Calculated properties

With DFT-LDA, we obtain for the (10-11) face of Cr6Ge6Zr [P6/mmm, no. 191] (3.8 Å thick layer) a mean density of states in a window of roughly ±0.2 eV centred on E_F of 0.526 states/eV per atom.
With DFT (r2SCAN), we obtain for the (10-10) face of IrMg4Rh3 [R-3m, no. 166] (5.0 Å thick layer) a mean density of states in a window of roughly ±0.2 eV centred on E_F of 0.851 states/eV per atom.
Calculations on Sc2Ni2Si [Immm] with DFT (r2SCAN) yield a mean density of states in a window of roughly ±0.2 eV centred on E_F of 0.730 states/eV per atom.
With vdW-DF, we obtain for a freestanding sheet of Co2TaTe3 [P2_1/m, no. 11] (N = 2 layers) a mean density of states in a window of roughly ±0.2 eV centred on E_F of 0.653 states/eV per atom, a spin polarization around the Fermi energy of -46.89 % and a largest single-site spin moment (m_max) of 1.281 Bohr magnetons.
With DFT (PBEsol), we obtain for a (001) film of ZrGe3 (about 10 Å thick, with Y for the outermost Zr) a mean density of states in a window of roughly ±0.2 eV centred on E_F of 0.414 states/eV per atom.
With hybrid DFT (HSE06), we obtain for the (110) face of Ga2MnPd3 [P4/mmm, no. 123] (8.9 Å thick layer) a mean density of states in a window of roughly ±0.2 eV centred on E_F of 0.399 states/eV per atom, a spin polarization around the Fermi energy of 0.27 % and a largest single-site spin moment (m_max) of 4.545 Bohr magnetons.
Calculations on a freestanding sheet of HfNbS8Zr2 [C2/m, no. 12] (N = 2 layers) with r2SCAN+D3(BJ) yield a mean density of states in a window of roughly ±0.2 eV centred on E_F of 0.320 states/eV per atom.
Calculations on the (001) face of Ag3Au [Cmcm, no. 63] (9.4 Å thick layer) with DFT (r2SCAN) yield a mean density of states in a window of roughly ±0.2 eV centred on E_F of 0.242 states/eV per atom.
With PBEsol+SOC, we obtain for Hf2MnRh [Fm-3m] a mean density of states in a window of roughly ±0.2 eV centred on E_F of 0.405 states/eV per atom.
With hybrid DFT (HSE06), we obtain for the (100) face of LaSc2Y2 [P4/mbm, no. 127] (9.1 Å thick layer) a mean density of states in a window of roughly ±0.2 eV centred on E_F of 1.114 states/eV per atom.
With DFT (PBEsol), we obtain for the (11-20) surface of Zr4SnC2Sb [P-6m2] (8.4 Å film) a mean density of states in a window of roughly ±0.2 eV centred on E_F of 0.491 states/eV per atom.
With DFT (r2SCAN), we obtain for the (10-10) face of D019 Fe3Ge [P6_3/mmc, no. 194] (4.4 Å thick layer) a mean density of states in a window of roughly ±0.2 eV centred on E_F of 0.615 states/eV per atom, a spin polarization around the Fermi energy of -22.17 % and a largest single-site spin moment (m_max) of 2.687 Bohr magnetons.
With DFT (PBEsol), we obtain for CMoV [P3m1, no. 156] a mean density of states in a window of roughly ±0.2 eV centred on E_F of 0.474 states/eV per atom and an average v_F of 4.733 10⁵ m/s.
With HSEsol, we obtain for the (101) face of AgPt2Zn2 [P4/mbm, no. 127] (10.5 Å thick layer) a mean density of states in a window of roughly ±0.2 eV centred on E_F of 0.249 states/eV per atom.
Calculations on the (010) face of GeLaPtSi [P2_1/m, no. 11] (13.0 Å thick layer) with DFT (PBEsol) yield a mean density of states in a window of roughly ±0.2 eV centred on E_F of 0.451 states/eV per atom.
With DFT (r2SCAN), we obtain for N5Ti2VZr2 [I4mm, no. 107] a mean density of states in a window of roughly ±0.2 eV centred on E_F of 0.510 states/eV per atom.
With SOGGA, we obtain for NpOSe [P4/nmm, no. 129] (remark: doubtful) a mean density of states in a window of roughly ±0.2 eV centred on E_F of 2.030 states/eV per atom and a spin polarization around the Fermi energy of 99.69 %.
Calculations on the (100) face of As2BaIr [Cmcm, no. 63] (11.5 Å thick layer) with HSE12 yield a mean density of states in a window of roughly ±0.2 eV centred on E_F of 0.299 states/eV per atom.
With DFT (r2SCAN), we obtain for the (110) face of AuFePt2 [P4/mmm, no. 123] (5.9 Å thick layer) a mean density of states in a window of roughly ±0.2 eV centred on E_F of 0.662 states/eV per atom, a spin polarization around the Fermi energy of -54.96 % and a largest single-site spin moment (m_max) of 3.458 Bohr magnetons.
Calculations on the (001) face of Co2Fe3 [I4/mmm, no. 139] (14.1 Å thick layer) with BEEF-vdW yield a mean density of states in a window of roughly ±0.2 eV centred on E_F of 0.872 states/eV per atom, a spin polarization around the Fermi energy of -68.29 % and a largest single-site spin moment (m_max) of 2.911 Bohr magnetons.
Calculations on a (11-20) film of KZrTe2 (about 8 Å thick (on the ordered crystal's own axes), with Na for the outermost K) with hybrid DFT (HSE06) yield a mean density of states in a window of roughly ±0.2 eV centred on E_F of 0.420 states/eV per atom.
With DFT (r2SCAN), we obtain for the (110) face of Au2MgY [P4/mmm, no. 123] (7.2 Å thick layer) a mean density of states in a window of roughly ±0.2 eV centred on E_F of 0.558 states/eV per atom.
Calculations on a (101)-oriented film of Al4AuPd (approximately 14 Å thick, {111} in cubic notation, with gallium replacing the outermost aluminum) with optPBE-vdW (remark: doubtful) yield a mean density of states in a window of roughly ±0.2 eV centred on E_F of 0.434 states/eV per atom.
Calculations on the (101) face of Cu3ScY2 [P4/mmm, no. 123] (12.7 Å thick layer) with SOGGA yield a mean density of states in a window of roughly ±0.2 eV centred on E_F of 0.723 states/eV per atom.
Calculations on the (010) face of SbSc6Se5 [C2/m, no. 12] (5.8 Å thick layer) with DFT (r2SCAN) yield a mean density of states in a window of roughly ±0.2 eV centred on E_F of 0.685 states/eV per atom.
Calculations on the (110) surface of Ti5Ru [P4/mmm] (4.3 Å film) with DFT (PBEsol) yield a mean density of states in a window of roughly ±0.2 eV centred on E_F of 1.286 states/eV per atom.
Calculations on the (10-10) face of Al3Ca2Pd [P6_3/mmc, no. 194] (14.5 Å thick layer) with DFT (PBEsol) (remark: doubtful) yield a mean density of states in a window of roughly ±0.2 eV centred on E_F of 0.421 states/eV per atom.
Calculations on the (10-10) face of GaPd2Sc [P6_3/mmc, no. 194] (3.7 Å thick layer) with DFT (r2SCAN) yield a mean density of states in a window of roughly ±0.2 eV centred on E_F of 0.635 states/eV per atom.
With HSEsol, we obtain for a (001)-oriented film of Au2Ni4Sn7 (thickness t ≈ 8 Å (ordered-cell indices), Si substitution at the outermost Sn sites) a mean density of states in a window of roughly ±0.2 eV centred on E_F of 0.417 states/eV per atom.
With r2SCAN+SOC, we obtain for the (101) surface of Ba3Mg2 [P4/mmm] (8.4 Å film) (remark: doubtful) a mean density of states in a window of roughly ±0.2 eV centred on E_F of 1.190 states/eV per atom.
With r2SCAN+SOC, we obtain for the (010) face of Ag6La5Sr [Cmmm, no. 65] (8.0 Å thick layer) a mean density of states in a window of roughly ±0.2 eV centred on E_F of 1.045 states/eV per atom.
With hybrid DFT (HSE06), we obtain for AuBiSn [P3m1, no. 156] a mean density of states in a window of roughly ±0.2 eV centred on E_F of 0.395 states/eV per atom and an average v_F of 12.53 10⁵ m/s.